Simulation summary

[HSE06] monoclinic HfO2, Os on the Hf site, charge +1, spin 3/2, about C1 symmetry, nucleus: O with 1 Os at 1.94 Å and 2 Hf at 2.11 Å, 1.94 Å from the atom with the most spin: isotropic hyperfine interaction with the oxygen-17 nucleus = -3.49 MHz, A_dip(¹⁷O) (A∥ = A_iso + 2A_dip) = -4.18 MHz, C_Q(¹⁷O) = -4.28 MHz, η_Q = 0.43, atomic spin population (Voronoi partitioning) = 0.108 electrons, s-orbital spin population in the atom's PAW sphere = 0.002 electrons